Task: estimate the DFT-HSE06 result for GaSbO₄ (space group No. 109).
Answer: calculated smallest direct band-gap energy Eg,dir 2.84 eV, calculated band-gap energy (incl. SOC) 2.84 eV and calculated lowest direct energy gap with spin–orbit effects 2.84 eV

Task: estimate the DFT-HSE06 result for Ga₂Se₂S (space group No. 9).
Answer: calculated band gap 2.60 eV

Q: What does r2SCAN+U give for Mn2P3O10 (space group P-1)?
A: The B0 is 44 GPa.

Q: What does DFT-r2SCAN give for TiNbMn2 (space group P4/mmm)?
A: The nearest-neighbour bond length d(Ti–Mn) is 2.61 Å and the nearest-neighbour bond length d(Nb–Mn) is 2.62 Å.

Task: estimate the DFT-r2SCAN result for HfNi₃ (space group No. 166).
Answer: mean interband ε″ (800–2500 nm) 29

Task: estimate the r2SCAN+rVV10 shifted to the HSE06 gap result for C₄H₆CuN₃ (space group No. 122).
Answer: threshold energy for direct absorption of 1 per micrometer 3.90 eV, calculated absorption onset relative to the band gap 0.21 eV, threshold energy for direct absorption of 10 per micrometer 3.99 eV, direct absorption coefficient at 589 nm 0.00 per μm and ideal solar conversion efficiency of a 0.5 micron thick PV cell without phonon-assisted absorption 0.1 %

Q: What does r2SCAN+rVV10 give for InSn₃Se₆ (space group No. 11)?
A: The average net Bader charge per In atom is 1.11 e, the average net Bader charge per Sn atom is 1.09 e and the average net Bader charge per Se atom is -0.73 e.

Task: estimate the r2SCAN+rVV10 result for AuAsSe₄ (space group No. 2).
Answer: VB1–VB2 splitting 0.17 eV